Compound & System & Functional & Remark & Average tantalum Born charge along a [e] & Average Born effective charge of Ta along the b axis [e] & Average Born effective charge of Ta along the c axis [e] & Average oxygen Born charge along a [e] & Average Born effective charge of O along the b axis [e] & Average Born effective charge of O along the c axis [e] \\
\hline
perovskite KTaO3:Na (1 Na_K per 8 f.u.) & stress-free, space group Pm-3m, pseudocubic axes a ≤ b ≤ c & PBEsol on r2SCAN+rVV10 geometries & not checked against measurements & 8.74 & 8.74 & 8.74 & -3.29 & -3.29 & -3.29 \\